Computed values

C4 Nb3 Zr3 (P3m1)
functional: DFT (PBEsol)
crystallographic density D_x: 7.030 g/cc
mean nearest-neighbour (NN) spacing: 2.203 angstrom
unit-cell edge length a: 3.212 angstrom
unit-cell parameter c: 15.87 angstrom
average first-shell bond length around the Nb site: 2.204 angstrom

TiW3C2 (P63/mmc)
functional: DFT (PBE)
density of states within about 0.4 eV of the Fermi energy: 0.775 states/eV per atom

Hf1 Se2, sheet, with the lattice vectors of HfS2
functional: DFT (r2SCAN)
mean nearest-neighbour (NN) spacing: 2.649 angstrom
distance between the outermost atomic planes: 3.209 angstrom
mean distance between the selenium site and the 3 closest atoms: 2.649 angstrom

La2 Mg1 O4 (I4/mmm), -0.8% equibiaxial strain in (001)
functional: DFT (r2SCAN)
volume per atom: 13.4 Å3/atom

Bi1 Ga3 N4 (Pm)
functional: PET-MAD-S 1.6 (machine-learned potential)
incompressibility: 145 GPa

Hf1 Te5, sheet
functional: DFT (r2SCAN)
unit-cell edge length a: 4.034 angstrom
unit-cell edge length b: 13.78 angstrom
mean nearest-neighbour (NN) spacing: 2.885 angstrom
distance between the outermost atomic planes: 5.363 angstrom
minimum first-shell coordination distance d_min of Hf: 2.955 angstrom
longest Hf bond length in the first coordination shell: 2.980 angstrom

SiGe (P21)
functional: PET-OMat-S (machine-learned potential)
incompressibility: 59 GPa

PbSi3C4 (P3m1), -0.75% uniaxial strain along [11-20]
functional: DFT (PBE)
volume per atom: 12.3 Å3/atom

Hf1 Re1 Te4 (P3m1)
functional: r2SCAN+rVV10
remark: doubtful: it includes the strain energy of another functional's geometry
formation energy: -0.34 eV/atom

Bi2 O6 Zn1 (P4_2/mnm)
functional: DFT (PBE)
volume per atom: 13.5 Å3/atom

HfGe3O8 (Immm), on the lattice of HfTi3O8
functional: DFT (PBE)
remark: without LO-TO splitting
highest phonon wavenumber at q = 0 (without LO–TO splitting): 768 cm-1

Ag2 Ni3 P1 (R-3m)
functional: PET-OMat-S (machine-learned potential)
remark: without LO-TO splitting
highest phonon wavenumber at q = 0 (without LO–TO splitting): 336 cm-1